Simulation summary

Crystal  System  Theory  Remark  Oxygen-17 quadrupolar coupling C_Q [MHz]
amorphous-phase InGaZnO4  O atom (bonded to 2 Ga and 1 Zn; 2.91 Å from the defect) at an O vacancy holding two H (charge +2; as one H on metal and a hydroxyl; the missing O was bonded to 3 In and 1 Ga; nearest metals In at 2.1 Å, In at 2.2 Å, Ga at 2.3 Å, In at 2.4 Å and Ga at 3.4 Å)  LAK on r2SCAN geometries  such values missed their lab check; a learned potential made the glass  5.01